At the PBEsol on r2SCAN+rVV10 geometries level, a vacuum-separated Hf<sub>0.5</sub>Zr<sub>0.5</sub>O<sub>2</sub> (101) slab containing 3 cation layers and constructed from the monoclinic structure (space group P21/c) (Hf and Zr in alternate planes, bare) (remark: not checked against measurements; the film left that phase as it relaxed, and what it became depends on the search) shows a slab energy in excess of the bulk crystal divided by the total area of both surfaces of 1.189 J/m^2, an energy with respect to the bulk monoclinic (P21/c) phase of 1018.3 meV per cation and a magnitude of the vacuum-level step across the film of 0.06 eV.
At the one-shot HSE06 on r2SCAN+rVV10 orbitals and geometries level, a free-standing (111) film of 5 cation layers cut from polar orthorhombic (Pca21) ZrO2 (polar axis c, with 3 HCl taken up on each face per 46 Å² cell) (remark: not checked against measurements; includes the effect of the field from its faces' net charge; it may have no barrier to the lower form; only metastable) shows a surface excess energy per unit area relative to the parent crystal and gaseous HCl at 0 K, averaged over both sides of -0.001 J/m^2, a relative energy (references: bulk monoclinic P21/c and free HCl, 0 K) of 62.2 meV per cation and a reaction energy per HCl taken up by the bare film (negative if exothermic) of -1.186 eV.
According to PBEsol on r2SCAN+rVV10 geometries, a freestanding (111)-oriented HfO<sub>2</sub> thin film 5 cation layers thick, cut from the ferroelectric orthorhombic Pca2_1 phase (polar axis c, with 2 × (O replaced by 2 F) on each face per 45 Å² cell) (remark: not checked against measurements; includes the effect of the field from its faces' net charge; it may have no barrier to the lower form; only metastable) has an excess energy normalised to surface area, averaged over both sides, taking the crystal and free HF and H<sub>2</sub>O at 0 K as zero of 0.059 J/m^2, an E − E<sub>ref</sub> (ref.: bulk monoclinic P21/c with isolated HF and H<sub>2</sub>O at 0 K) of 76.7 meV per cation and an oxygen-to-fluorine substitution energy of the bare film per O replaced by 2 F (reactant HF, byproduct H<sub>2</sub>O, negative if favorable) of -1.910 eV.